Calculated properties

O$_{2}$ molecule at an interstitial site in amorphous InGaZnO with an In:Ga:Zn ratio of 5:1:6, at a site beside a void where it rests at charge 0 as a triplet O2 molecule, with O bonded to Zn at 2.41 Å, and O bonded to Zn at 2.44 Å, Zn at 2.47 Å | r2SCAN (remark: a learned potential made the glass; not checked against measurements, and a related check on crystals missed; one site in one model) | E$_{CBM}$ - E(-1/0) 0.33 eV
N on O's site in amorphous In-Zn oxide (In:Zn = 5:1), at an O site originally bonded to Zn at 1.90 Å, In at 2.09 Å, In at 2.22 Å | DD-PBE0 (remark: a learned potential made the glass; not checked against measurements, and a related check on crystals missed; one site in one model) | E$_{CBM}$ - E(-1/+1) 0.01 eV | E(-1/+1) - E$_{VBM}$ 2.65 eV
F_O defect in a-In-Zn-O (In/Zn = 1/3), at an O site originally bonded to Zn at 1.97 Å, Zn at 1.99 Å, Zn at 2.06 Å, In at 2.22 Å | HSE06 (remark: a learned potential made the glass; not checked against measurements; one site in one model) | E$_{CBM}$ - E(-1/+1) -1.83 eV
interstitial O in amorphous In-Ga-Zn oxide (In:Ga:Zn = 4:2:3), at a site where it rests at charge 0 as a peroxide ion, with O bonded to Zn at 1.91 Å, Zn at 2.05 Å, and O bonded to In at 2.13 Å, In at 2.28 Å, In at 2.52 Å | r2SCAN (remark: a learned potential made the glass; not checked against measurements, and a related check on crystals missed; a single hole may be bound too weakly; one site in one model) | E$_{CBM}$ - E(-1/0) -0.22 eV | E$_{CBM}$ - E(-2/-1) 0.78 eV | E(-1/0) - E$_{VBM}$ 1.25 eV | E(-2/-1) - E$_{VBM}$ 0.25 eV